Computed values

We ran LDA on CsSrCaO6Br (R3) (remark: doubtful: it includes the strain energy of another functional's geometry) and found that its ΔH_f is -1.8 eV per atom.

We ran PBEsol on CoNi4 (I4/m) and found that its C44 is 161.4 GPa, its Poisson's ratio (Voigt–Reuss–Hill average) is 0.288, its polycrystalline longitudinal sound velocity is 6.416 km/s, its aggregate shear-wave velocity V_S is 3.502 km/s and its Debye temperature (elastic) is 533.0 K.

When Ta4Fe2NiPdSn4 (I-4) is calculated with PBEsol, the mean atomic volume is 18 Å3/atom.

We ran HSE06 on Mg3Hg4Se2Te5 (R3m) (-0.8% uniaxial strain along [0001]) and found that its mean atomic volume is 32 Å3/atom.

We ran SevenNet-l3i5 (machine-learned potential) on Fe3CoPd4 (P4/mmm) (remark: without LO-TO splitting) and found that its highest phonon wavenumber at q = 0 (without LO–TO splitting) is 280 1/cm.

When Rb2CaSe2O8 (R-3m) (-2.25% (0001) biaxial strain) is calculated with TASK, the m_e* is 0.68 m₀.

We ran SevenNet-l3i5 (machine-learned potential) on PdSn3P4 (I-42m) and found that its ΔH_f is -0.1 eV per atom.

When Pt2Ni2GeSi3 (Pm) is calculated with MACE-MPA-0 (machine-learned potential), the G_H is 66.97 GPa, the Young's modulus (Voigt–Reuss–Hill average) is 176.2 GPa, the Poisson's ratio (Voigt–Reuss–Hill average) is 0.315, the polycrystalline longitudinal sound velocity is 5.033 km/s, the aggregate shear-wave velocity V_S is 2.614 km/s and the Debye temperature (elastic) is 360.8 K.

We ran PBEsol on FeCo8 (I4/mmm) (+1.6% [100] uniaxial strain, lateral dimensions fixed) and found that its magnetic moment per atom is 1.7 μ_B/atom.

When Ir6LiAl5 (Cmmm) (+1.5% [001] uniaxial strain, lateral dimensions fixed) is calculated with PBEsol (remark: doubtful), the ΔE vs. the undeformed cell is 3.478 meV atom⁻¹.

We ran PBEsol on Ba2Zr2N5 (P4/mmm) and found that its C33 is 138.9 GPa, its C44 is 53.05 GPa, its Poisson's ratio (Voigt–Reuss–Hill average) is 0.343, its polycrystalline longitudinal sound velocity is 5.344 km/s, its aggregate shear-wave velocity V_S is 2.612 km/s and its Debye temperature (elastic) is 338.7 K.

We ran r2SCAN+D3(BJ) on C8H6I4 (P-1) and found that its d_max from H to its first coordination shell is 1.085 angstrom.

When MnIrCoGe (F-43m) is calculated with PBEsol, the mean atomic volume is 13 Å3/atom.

We ran r2SCAN on Co7CuNi2 (P3m1) and found that its ΔH_f is 0.0 eV per atom.

When HgBe4Se2Te3 (R3m) is calculated with MACE-MPA-0+D3(BJ) (machine-learned potential), the wavenumber of the lowest-lying optical phonon at the Brillouin zone centre (negative if imaginary) is 18.74 1/cm.

When Pd3FePt4 (P4/mmm) is calculated with r2SCAN, the B_0 is 221 GPa.